Simulation summary

hexagonal GaN, Mn-As pair (Mn_Ga–As_N), charge 0, spin 2, about C3v symmetry, nucleus: Ga with 4 N at 1.92 to 1.99 Å, 2.8 Å from the atom with the most spin, mean of 3 alike; DD-PBE0 on HSE06 geometries (remark: the isotropic part lacks core polarization); A_iso(⁶⁹Ga): 5.32 MHz; Ga-69 dipolar hyperfine constant A_dip (A∥ = A_iso + 2A_dip): 0.64 MHz